Ca3SiO4Br2 (P-1) was studied in MACE-MPA-0 (machine-learned potential), where its heat of formation equals -2.91 eV/atom. Within DFT-PBEsol, CuY3 (#123) is found to have a heat of formation of -0.08 eV/atom. Within DFT-r2SCAN, InAgMg2Se4 (#121) is found to have a heat of formation of -1.00 eV/atom. BiGaIr2Nb2 (#122) was studied in DFT (LDA) (remark: doubtful: it includes the strain energy of another functional's geometry), where its heat of formation equals -0.36 eV/atom. Within DFT-HSE06, Sc3AgAl3Ge2 (P-62m) (remark: doubtful: it includes the strain energy of another functional's geometry) is found to have a heat of formation of -0.61 eV/atom. Within DFT-PBEsol, Cd2Mg2Se3Te (#5) is found to have a heat of formation of -0.81 eV/atom. Cu4YP2 (#136) was studied in r2SCAN+SOC (remark: doubtful: it includes the strain energy of another functional's geometry), where its heat of formation equals -0.61 eV/atom. Within r2SCAN+SOC, TaPt14Cu (P4/mmm) is found to have a heat of formation of -0.23 eV/atom.